Sr3ZnIrO6 (No. 15) | r²SCAN | magnetisation μ0M: 0.078 T